Simulation summary

bare (101) surface of anatase TiO2, surface Ti atom (bonded to 5 O, and to I of the adsorbate; 0.8 Å below the adsorbate-free surface's top heavy atom; one of 2 alike) beside intact adsorbed SiH2I2, surface coverage 0.86 nm⁻² | HSE06 ΔSCF on r2SCAN+rVV10 geometries (remark: its lab check passed, but had no case like this; its calibration, in a metal, may not carry over; at best metastable, as a reacted form is lower; less sure for a transition metal in a compound) | BE(Ti 2p3/2) relative to E_vac of the surface prior to adsorption (single-line experimental calibration): 463.49 eV